Calculated properties

LDA gives tetragonal Ba2ZrSnO6 in P4/mmm an a-axis length of 5.825 Å and a lattice parameter c of 4.149 Å.

r2SCAN+SOC gives an Al dopant on a Sn site (site 1 of 2) in orthorhombic ordered SnW0.5Mo0.5S4 in Pmm2 (1 in 4) a density of states N(E) averaged over approximately E_F ± 0.4 eV of 0.338 states/eV per atom.

HSE06 predicts that a neutral Mg antisite on the Cd site in rhombohedral ordered Mg0.5Cd0.5S in R-3m (28-atom cell) has a calculated largest spacing between adjacent energy levels near the Fermi level of 2.513 eV and a calculated HOMO-LUMO energy gap ΔE_HL of 2.513 eV.

PBE+D3 predicts that a Cu dopant on an Au site (2-fold site) in monoclinic Au2P3 in C2/m (1 in 12) (remark: doubtful: it includes the strain energy of another functional's geometry) has a substitution energy E_sub of 0.01 eV.

LDA predicts that a neutral N vacancy (site 3 of 3) in monoclinic Ga2Al2N3P in Cm (32-atom cell) (remark: doubtful) has a density of states N(E) averaged over approximately E_F ± 0.4 eV of 0.101 states/eV per atom.

PET-OMAD-S (machine-learned potential) gives the M'-yttrium tantalate (010) surface (5.5 Å film) a specific surface energy of 0.69 J/m^2.

MS2 gives a neutral S antisite on the Se site (site 1 of 2) in a sheet of Hf3S4Se2 (27-atom cell) a valence band maximum below the vacuum level of 6.30 eV.

PBEsol gives L12 PtNi3 (remark: doubtful) an average v_F of 2.300 10⁵ m/s.

rev-vdW-DF2 gives a free-standing 2D crystal of monoclinic ordered Sn0.5Ge0.5Bi2Se4 in Cm (2 layers) (remark: doubtful) a work function φ of 5.83 eV.

LDA gives the orthorhombic ordered Mg0.5Zn0.5Te (110) surface in Pmc21 (3.9 Å film) (remark: doubtful: it includes the strain energy of another functional's geometry) a specific surface energy of 0.32 J/m^2.

PET-OMAD-S (machine-learned potential) gives the (10-10) surface plane of trigonal platinum diantimonide (PtSb2) in P-3m1 (10.4 Å film) a specific surface energy of 0.87 J/m^2.

r2SCAN gives InGa2Al3As5P in Cm a m_e* of 0.17 m_e.

r2SCAN predicts that the zinc-blende tin carbide (110) surface in F-43m (8.9 Å film, hydrogen-capped) has an electron affinity of 2.60 eV.

LDA gives a N dopant on an O site (next to 4 Y) in trigonal lanthanum yttrium oxide (LaYO3) in P-3m1 (1 in 18) a total spin moment per cell of 1 Bohr magnetons and a max. atomic spin moment m_s of 0.499 Bohr magnetons.

PBE predicts that the tetragonal CdZn2S3 (100) surface in I-4m2 (5.9 Å film) has an average nearest-neighbor distance of 2.354 Å, a slab thickness between the outermost nuclei of 4.323 Å and a closest atom–atom distance of 2.294 Å.

MACE-MPA-0 (machine-learned potential) predicts that monoclinic LaYNb2O8 in C2 has an average volume per atom of 13.6 Å^3/atom.

r2SCAN predicts that Cd8ZnHg3S2Se10 in P1 has an average volume per atom of 27.9 Å^3/atom.

PBE+D3 gives a neutral Si vacancy (site 1 of 4) in rhombohedral Si6C5Ge in R3 (24-atom cell) (remark: doubtful: the moment doesn't fit the electron count, so bands are partly filled on this k-mesh) a total spin moment per cell of 1.509 Bohr magnetons and a max. atomic spin moment m_s of 0.366 Bohr magnetons.

PBE+D3(BJ) gives a neutral Li vacancy (next to 3 Bi and 9 Li) in rhombohedral Li5Bi in R32 (24-atom cell, Bi-rich) (remark: doubtful: it includes the strain energy of another functional's geometry) a defect formation energy of 0.38 eV.

When CaO (Fm-3m) is measured, the formation enthalpy is -635.1 kJ/mol (cubic, 298 K). vdW-DF gives rock-salt calcium oxide in Fm-3m (remark: doubtful: it includes the strain energy of another functional's geometry) an E_f of -3.23 eV/atom.

PBE predicts that orthorhombic Hf4CN in Cmmm has a density of states N(E) averaged over approximately E_F ± 0.2 eV of 0.462 states/eV per atom.

r2SCAN predicts that a B dopant on a Si site (site 2 of 2) in trigonal Ge5Si in P3m1 (1 in 6) has an a-axis length of 3.929 Å, a lattice parameter c of 19.54 Å, an average nearest-neighbor distance at the 4-coordinate dopant site of 2.150 Å and a change in average atomic volume of -2.294 %.

PBEsol gives a neutral O vacancy (next to 1 Fe and 1 Nb) in tetragonal barium iron niobate (Ba2FeNbO6) in P4/mmm (30-atom cell) (remark: not the ground state) a density of states N(E) averaged over approximately E_F ± 0.4 eV of 0.245 states/eV per atom, a spin polarization near the Fermi level of -55.89 %, a total spin moment per cell of 10.85 Bohr magnetons and a max. atomic spin moment m_s of 3.461 Bohr magnetons.

PBE predicts that the rutile-type chromium dioxide (001) surface (4.4 Å film) (remark: doubtful) has a max. atomic spin moment m_s of 3.381 Bohr magnetons.